DFT results

amorphous SiO2 with 4.1 OH per nm², bis(tert-butylimido)bis(dimethylamido)molybdenum adsorbed on a full inhibitor layer of acetic acid (bound by AcOH + OH* → C2H3O2* + H2O; 3.4 per nm²), less one molecule per cell,, 1.45 nm² cell; transition-state theory on HSE06-D3(BJ)//r²SCAN+rVV10 (remark: not checked against measurements; one patch of a glass that a learned potential made; the slab has a lower form; with estimated vibrations); Arrhenius activation energy of molecular desorption at 250 °C: 0.91 eV; lg(k_des/s⁻¹), molecular desorption, T = 150 °C: 8.8; lg(k_des/s⁻¹), molecular desorption, T = 250 °C: 10.9; lg(k_des/s⁻¹), molecular desorption, T = 350 °C: 12.3